Boltzmann transport at a constant relaxation time (r2SCAN's bands fitted to HSE06's, with spin-orbit coupling) predicts that ordered BiI<sub>0.5</sub>Br<sub>0.5</sub> (space group C2/m) (temperature: 600, bands: hse06, doping: 20) has a Seebeck coefficient at 600 K and a hole concentration of 10²⁰ cm⁻³ in the constant relaxation time approximation of 121 μV K⁻¹, a hole conductivity effective mass m*<sub>c</sub> (p = 10²⁰ cm⁻³, T = 600 K) of 0.36 m_0, a Fermi surface complexity factor at 600 K for a hole concentration of 10²⁰ cm⁻³ of 2.0, a p-type PF_max (600 K, τ = 10 fs) of 12.1 μW/(cm K²), a p-type PF_max (best axis, 600 K, τ = 10 fs) of 36.6 μW/(cm K²) and a ratio of the maximum p-type power factor along the best axis to the worst-axis power factor at the same carrier concentration and 600 K of 264.2. Boltzmann transport at a constant relaxation time (r2SCAN's bands fitted to HSE06's, with spin-orbit coupling) predicts that sodium hydride (NaH) (space group P6<sub>3</sub>/mmc) (temperature: 600, bands: hse06, doping: 20) has a Seebeck coefficient at 600 K and a hole concentration of 10²⁰ cm⁻³ in the constant relaxation time approximation of 347 μV K⁻¹, a hole conductivity effective mass m*<sub>c</sub> (p = 10²⁰ cm⁻³, T = 600 K) of 1.52 m_0, a Fermi surface complexity factor at 600 K for a hole concentration of 10²⁰ cm⁻³ of 3.4, a p-type PF_max (600 K, τ = 10 fs) of 42.0 μW/(cm K²), a p-type PF_max (best axis, 600 K, τ = 10 fs) of 90.5 μW/(cm K²) and a ratio of the maximum p-type power factor along the best axis to the worst-axis power factor at the same carrier concentration and 600 K of 5.1.